Computed values

With SevenNet-0 (machine-learned potential), we obtain for MgIrZn2 (space group P4/mmm) a G<sub>VRH</sub> of 19.85 GPa, a VRH-averaged elastic modulus E of 56.64 GPa, a single-crystal elastic constant C11 of 149.7 GPa, a single-crystal elastic constant C12 of 129.8 GPa, a single-crystal elastic constant C13 of 118.2 GPa and a single-crystal elastic constant C33 of 136.9 GPa.
With SevenNet-l3i5 (machine-learned potential), we obtain for CoScH<sub>6</sub> (space group R-3m) a G<sub>VRH</sub> of 25.68 GPa, a VRH-averaged elastic modulus E of 71.96 GPa, a single-crystal elastic constant C11 of 180.4 GPa, a single-crystal elastic constant C12 of 104.8 GPa, a single-crystal elastic constant C13 of 93.62 GPa and a single-crystal elastic constant C33 of 151.6 GPa.